| crystal | symmetry | case | method | remark | apparent carrier conc. n_Hall at 295 K (from magnitude of avg. R_H) [×10²² cm⁻³] | Hall mobility per nm of mean free path at 295 K [cm² V⁻¹ s⁻¹] |
|---|---|---|---|---|---|---|
| tetragonal Pd₅ZnSe | No. 123 | r2SCAN structure | LAK + Boltzmann transport with a constant mean free path | the same calculation in r2SCAN missed its lab check | 1.27 | 1.96 |
| IrCuAl2 | Cmme | r2SCAN structure, axes a < c < b | PBEsol + Boltzmann transport with a constant mean free path | the same calculation in r2SCAN missed its lab check; so anisotropic that a polycrystal's value can lie far from the mean | 1.10 | 0.828 |